Calculated properties

Q: What does harmonic transition-state theory on optB88-vdW//rev-vdW-DF2 give for the conversion of MoNF3* and H* to MoNF2* and HF* on the mixed Mo–N termination of β-Mo2N(001) (remark: the same calculation in rev-vdW-DF2 missed its lab check on barriers)?
A: The 200 °C forward rate constant per site at unit coverages, log10(k/s⁻¹) is -10.4, the 300 °C forward rate constant per site at unit coverages, log10(k/s⁻¹) is -6.2, the 400 °C forward rate constant per site at unit coverages, log10(k/s⁻¹) is -3.2 and the log10 of the site-normalized backward rate constant in s⁻¹ at unit coverages, 300 °C is 10.4.

Q: What does ωB97M-V//ωB97X-D3(BJ) give for the gas-phase dissociative ionization e⁻ + SnF4(NH3) → SnF3(NH3) + F⁺ + 2 e⁻ (remark: not checked against measurements)?
A: The thermodynamic energy threshold E_thr at 0 K is 22.18 eV.

Task: estimate the r2SCAN result for an Al atom (bonded to 5 O at 1.76 to 2.00 Å; 2.2 Å from the defect's centre; 4.0 Å into the amorphous Al2O3 from the electrode's outer plane) at an O vacancy (3.9 Å into the amorphous Al2O3 from the electrode's outer plane) in a stack of a-Al2O3 between two TiN(001) contacts (5.2 extra O/nm²) (remark: one small model of the interface; the stack has a lower, rebuilt form).
Answer: net atomic charge of Al from Bader analysis of the ground state 2.58 e and electron gain Δn at the core-hole site (bands within ~1 eV of EF) 0.03

Q: What does r2SCAN give for a Ga atom (bonded to 4 O; 3.14 Å from the defect) at an O vacancy (charge +2; the missing O was bonded to 2 In and 1 Zn; nearest metals In at 2.3 Å, In at 2.4 Å, Zn at 2.8 Å, In at 2.8 Å and In at 3.1 Å) in amorphous oxide with a metal composition of In:Ga:Zn = 2:1:2 (remark: such values missed their lab check; a learned potential made the glass)?
A: The ⁷¹Ga NMR quadrupolar coupling parameter C_Q is -9.8 MHz and the electric-field-gradient (EFG) asymmetry η is 0.40.

Q: What does r2SCAN+rVV10 give for an m-HfO2 (-101) slab in vacuum (P21/c, 8 cation layers) (with 5 H2O taken up on each face per 35 Å² cell) (remark: not checked against measurements; some molecules are loosely bound and turn easily; sensitive to the arrangement of H)?
A: The cation layer 7–8 spacing (numbering from the higher-E_vac side) is 1.878 angstrom.

Task: estimate the PBEsol on HSE06 geometries result for As on Si's site next to interstitial H in 4H-SiC (P63mc) (4H polytype, charge +1, spin 1/2, on the quasi-cubic site of Si, about Cs symmetry, nucleus: Si with 4 C at 1.87 to 1.88 Å and 1 H at 2.10 Å, 3.23 Å from the atom with the most spin, mean of 2 alike) (remark: this charge is never the stable one).
Answer: N↑ − N↓ in the atom's Voronoi cell 0.010 electrons

Q: What does PBEsol give for rutile TiO2 with 1 Sb for Ti and 1 N for O in 8 formula units (lowest arrangement found, stress-free, space group Imm2, the ideal rutile cell's axes a ≤ b, single domain at 0 K and fixed strain) (remark: the same calculation in r2SCAN+rVV10 missed its lab check; functionals disagree on how polar it is; the cell is polar, so this may be a frozen ferroelectric's response; undoped rutile TiO2 comes out much too soft)?
A: The orientationally averaged static dielectric constant is 158, the a-axis static dielectric constant is 115, the static relative permittivity along the b axis is 115 and the c-axis static κ is 244.

Q: What does transition-state theory on HSE06-D3(BJ)//r2SCAN+rVV10 give for the reaction [C6H6N]* + Hf(NMe2)4 → NMe2* + [C6H6N]Hf(NMe2)3 (Hf(NMe2)4 = tetrakis(dimethylamido)hafnium) at a full inhibitor layer of aniline (bound by aniline + OH* → C6H6N* + H2O; 3.6 per nm²), less one molecule per cell, on wz-CoO(0001) with 5.7 bridging OH nm⁻², as a model of the native oxide on cobalt (1.40 nm² cell, gas at 10 Pa) (remark: not checked against measurements; a higher saddle may lie on the way; from a constrained structure, not a true saddle; in the adsorbed product the ligand only bridges to the surface; the products lie above the transition state; the top may be a constrained point on the way into the layer; with estimated vibrations)?
A: The log10 of the net rate per site in s⁻¹ at 150 °C, ignoring competing reactions is 0.1, the log10 of the net rate per site in s⁻¹ at 250 °C, ignoring competing reactions is 0.3 and the log10 of the net rate per site in s⁻¹ at 350 °C, ignoring competing reactions is 0.0.